Simulation summary

According to r2SCAN+rVV10, a film of cubic GaSb(110) on cubic Mg3NF3(100) has a work of separation of 0.444 J/m², a shortest distance across of 2.08 Å and an interface dipole of 1.14 eV. At the r2SCAN+rVV10 with HSE06 band edges level, hexagonal CdS(10-10) on SnSe(100) [Pnma] shows a valence offset (film less substrate) of -1.29 eV and a conduction offset (film less substrate) of -0.0805 eV. At the r2SCAN+rVV10 level, Pnma Sb2S3(100) on Fdd2 Sr3As4(110) shows a work of separation of 0.723 J/m², a shortest distance across of 2.68 Å and an interface dipole of 0.941 eV. According to r2SCAN with HSE06 band edges, WSi2/CdSe(0001) (remark: this method failed a lab check: a barrier's change between two contacts on one III–V crystal; this method failed a lab check: a barrier's change between two nitrides or other such compounds on Si or Ge) has an electron barrier of -0.462 eV and a hole barrier of 1.88 eV.